Simulation summary

r2SCAN gives the (01-12) surface of Sc2TaC2 (space group P-3m1) a WF of 3.16 eV.

r2SCAN gives the (01-12) surface of Ta2WC3 (space group R-3m) a WF of 3.88 eV.

r2SCAN gives Ta14InGa3SnC10 (space group P3m1) a shear elastic modulus of 131 GPa and a Young's modulus of 328 GPa.

r2SCAN gives Ti2Ta9S2 (space group I4/mmm) a bulk modulus K of 87 GPa.

r2SCAN predicts that La3BeAlO7 (space group P63) has a D_calc of 5.56 g/cm³, an E_hull (compound itself excluded from the hull) of 61 meV atom⁻¹ and an energy of cohesion of 6.73 eV/atom.

r2SCAN gives the (100) surface of Cu2TiAl (space group Fm-3m) a surface formation energy of 2.14 J m-2.

r2SCAN predicts that Sn(PO4)F (space group C2/c) has a volume of 13.1 Å^3/atom.

r2SCAN gives Y2CdGa3Ge (space group Cmcm) a D_calc of 6.46 g/cm³, an E_hull (compound itself excluded from the hull) of 48 meV atom⁻¹, an energy of cohesion of 3.71 eV/atom and a density of states at the Fermi energy of 0.30 per eV per atom.

r2SCAN+rVV10 gives the (111) surface of Tl2WO4 (space group Fddd) a surface formation energy of 0.22 J m-2.

r2SCAN predicts that the (01-18) surface of Ti4ON3 (space group R-3m) (slab: large) has a H adsorption energy (r2SCAN) of -0.43 eV.

r2SCAN gives Sc5Pt26Bi10 (space group I4) a bulk modulus K of 66 GPa.

r2SCAN+D4 gives V6WSe11S3 (space group R3) a ΔH_f of -0.85 eV/atom.

r2SCAN+rVV10 predicts that the (017) surface of Ni2Mn2Th5N9 (space group Immm) has a surface formation energy of 2.08 J m-2.

r2SCAN gives the (11-20) surface of Li3Ta8Ir8Al3Sn5 (space group R3m) a WF of 4.16 eV.

r2SCAN predicts that Ag17Bi (space group C2/m) has a D_calc of 10.33 g/cm³, an energy of cohesion of 2.81 eV/atom and a density of states at the Fermi energy of 0.26 per eV per atom.

r2SCAN predicts that WTcCo2B2 (space group Pmc21) has a magnetic moment per atom of 0.00 μB/atom.

r2SCAN predicts that Ti3CoNi2Pt6 (space group P4/mmm) has a volume of 13.9 Å^3/atom.

r2SCAN+rVV10 gives β-TeO2 (space group Pbca) a magnetic moment per atom of 0.00 μB/atom.

G0W0@r2SCAN (with r2SCAN's spin-orbit coupling added) predicts that Ac6Sb5F3 (space group P2/c) has a smallest direct bandgap in single-shot GW (G₀W₀) with spin–orbit effects of 0.21 eV and a computed difference between the direct and fundamental band gaps (G0W0+SOC) of 0.04 eV.

HSE06 gives Lu3TaO7 (space group P1) a magnetic moment per atom of 0.00 μB/atom.

r2SCAN predicts that the (113) surface of Zr2GaSi3 (space group Pmma) has a surface formation energy of 1.64 J m-2.

HSE06 with spin-orbit coupling where it matters, averaged at 300 K, over all directions gives ZnBe3Se3S (space group Pmn21) (carriers: holes) a ⟨m_h*⟩ (HSE06) of 0.63 m_0.

HSE06+D3 gives CsAg (space group Cmcm) a magnetic moment per atom of 0.00 μB/atom.

r2SCAN+rVV10 gives PtRh2S4 (space group C2/m) a shear elastic modulus of 67 GPa and a Young's modulus of 175 GPa.